Compound & Case & Method & Remark & Vacuum level offset between the modified and unmodified surfaces (modified minus unmodified), referenced to the bulk-like region of the slab [eV] \\
\hline
Si(111)-H surface (one H on each top Si atom) at an adsorbed HF coverage of 2.6 per nm² & 1.15 nm^2 surface supercell & r2SCAN+rVV10 & a rebuilt layer, which a real surface needn't reach; this method missed its lab check on level shifts & 0.51 \\
surface of amorphous HfO$_{2}$, initially clean, on which O atoms at an areal density of 5.0 nm⁻² have each been replaced with 2 F & 1.20 nm^2 surface supercell & HSE06//r2SCAN+rVV10 & a rebuilt layer, which a real surface needn't reach; one patch of a glass that a learned potential made & 0.84 \\